Computed values

GGA-PBEsol run on In7Te10 in #155, +1.5% biaxial strain in the (0001) plane finished: E(ε) − E(0) = 1.470 meV/atom, mean in-plane normal stress in the tension-positive convention = 0.428 GPa
r²SCAN run on CrRh4CuAl2 in P4/mmm finished: total magnetic moment per atom = 0.29 μB/atom
TASK run on InGa3Al2N6 in C222 finished: harmonic mean of the directional hole effective masses = 0.530 mₑ
r²SCAN+rVV10 run on TiSiC2 in #25, on the lattice of PbSiC2 (remark: doubtful) finished: Fermi-surface average of vF = 3.109 10⁵ m/s